Simulation summary

1. uncovered, distorted (100) face of TaN in its cubic phase, surface Ta atom (bonded to H and 5 N; 0.6 Å below the adsorbate-free surface's top heavy atom; one of 2 alike) beside intact adsorbed SiH4, coverage = 0.65/nm2: PBEsol ΔSCF on r²SCAN+rVV10 geometries (remark: its lab check passed, but had no case like this; the thin slab distorts; the surface is metastable, as it has a lower form; the slab is probably too thin, so it may be 0.4 eV off; at best metastable, as a reacted form is lower) Ta 4f7/2 chemical shift referenced to the substrate's own Ta 4f7/2 line -0.28 eV